Q: What does r2SCAN meta-GGA give for Si substituting for Al (next to 3 Ni) in NiCuAl4 (P3m1) (1 in 16)?
A: The lattice constant a is 2.754 Å, the lattice constant c is 12.50 Å, the mean distance from the doped site to its 3 nearest neighbours is 2.373 Å and the change in volume per atom is -0.803 %.

Q: What does DFT (PBE) give for nickel substituting for gold (next to 12 Au) in CuAu7 (No. 225) (with 3.57% nickel)?
A: The density of states within about 0.4 eV of the Fermi level is 0.371 states/eV per atom.

Q: What does DFT (PBE) give for the neutral zinc vacancy in Zn4TeSe3 (No. 215) (32-atom cell, μi = μi(pure element))?
A: The formation energy is 2.80 eV.

Task: estimate the HSE06@PBE result for a sheet of In2TeSe (R3m) (1 layer) (remark: doubtful).
Answer: electron affinity 3.87 eV